{"compound": "SnTiPb2O6", "space_group": "P4mm", "method": "DFT (PBE)", "hole effective mass m_h* harmonically averaged over directions [m0]": 0.545}
{"compound": "aluminum nitride", "system": "ε = +1% along [0001], all other strain components zero", "method": "DFT (r2SCAN)", "hole effective mass m_h* harmonically averaged over directions [m0]": 0.678}
{"compound": "Al4PAs2Sb", "space_group": "Pm", "system": "+1.6% uniaxial deformation along [001]", "method": "DFT (LDA)", "remark": "doubtful", "hole effective mass m_h* harmonically averaged over directions [m0]": 0.370}
{"compound": "In2Sc2YN5", "space_group": "R3m", "system": "-3% isotropic strain within the (0001) plane", "method": "DFT (PBE)", "hole effective mass m_h* harmonically averaged over directions [m0]": 0.423, "strain energy [meV per atom]": 30.84, "mean in-plane normal stress in the tension-positive convention [GPa]": -13.35}